First-principles data

formula	space group	case	theory	length of the most stretched Ru–Ru bond at 10% tensile strain [Å]	length of the most stretched Ru–Ru bond at 10.5% tensile strain [Å]	length of the most stretched Ru–Ru bond at 11.1% tensile strain [Å]	length of the most stretched Ru–Ru bond at 12.5% tensile strain [Å]	length of the most stretched Ru–Ru bond at 15% tensile strain [Å]
elemental ruthenium	#194	ordered alloy with V substituting for 1 of 16 Ru atoms, neutral Ru15V cell of symmetry P-6m2, in tension along [0001], other stresses relaxed	r2SCAN meta-GGA	2.849	2.876	2.911	2.996	3.122